Computed values

formula; symmetry; case; theory; result
Ir4Ga3Al; P4/mmm; -; vdW-DF-cx; density of states within about 0.4 eV of the Fermi level 0.313 states/eV per atom
BaCaLaN2; P2/m; -; DFT (LDA); density of states within about 0.4 eV of the Fermi level 0.323 states/eV per atom
LuCo3B2; No. 191; substitutional yttrium on the lutetium site (Y_Lu), 1 in every 6 substituted; DFT-r2SCAN; density of states within about 0.4 eV of the Fermi level 0.558 states/eV per atom
MnIrCoAl; No. 216; -; DFT-r2SCAN; "density of states within about 0.4 eV of the Fermi level 0.698 states/eV per atom; spin polarisation near the Fermi level 7.89 %; largest spin moment on one atom 3.381 μB"
Ba2S; No. 129; substitutional selenium on the sulfur site (Se_S), 1 in every 8 substituted; DFT-HSE06; density of states within about 0.4 eV of the Fermi level 0.633 states/eV per atom
Al5Si; No. 157; substitutional antimony on the silicon site (Sb_Si), 1 in every 12 substituted; HSEsol; density of states within about 0.4 eV of the Fermi level 0.373 states/eV per atom
ScPd6Ge2; No. 189; -; r2SCAN+rVV10; density of states within about 0.4 eV of the Fermi level 0.301 states/eV per atom
Sc6SnSe5; No. 12; -; r2SCAN+D3(BJ); density of states within about 0.4 eV of the Fermi level 0.546 states/eV per atom
Ca2IrPd3Ga4; No. 21; substitutional cadmium on the gallium site (Cd_Ga) (site 1 of 3), 1 in every 12 substituted; DFT-HSE06; density of states within about 0.4 eV of the Fermi level 0.335 states/eV per atom
BaNi4O8; No. 166; substitutional magnesium on the nickel site (Mg_Ni) (site 2 of 2), 1 in every 8 substituted; DFT-r2SCAN; "density of states within about 0.4 eV of the Fermi level 0.284 states/eV per atom; spin polarisation near the Fermi level 30.71 %; net spin moment of the cell 1.995 μB"
Ca2Pt7GaSi3; I-4m2; Hf substituting for Ca, 1 in 4; DFT-PBEsol; density of states within about 0.4 eV of the Fermi level 0.327 states/eV per atom
eta2-AlCu; -; neutral vacancy on the aluminum sublattice (V_Al) (next to 6 Al and 6 Cu), 30-site supercell; DFT-r2SCAN; density of states within about 0.4 eV of the Fermi level 0.225 states/eV per atom